DFT results

Crystal  System  Method  Remark  ⁷¹Ga NMR quadrupolar coupling parameter C_Q [MHz]
InGaZnO4 in a low-density amorphous state at 5.53 g/cm³  Ga atom (bonded to 5 O; 3.85 Å from the defect) at an O vacancy holding one H (charge -1; as H on metal; the missing O was bonded to 1 In, 1 Ga and 2 Zn; nearest metals Zn at 1.9 Å, Ga at 1.9 Å, In at 2.3 Å, Zn at 2.4 Å and Ga at 3.5 Å)  HSE06 on r2SCAN geometries  such values missed their lab check; a learned potential made the glass; it may ionize in a larger cell; metals trap two of the electrons, and in HSE06 such forms are almost never as stable as charge +1  8.5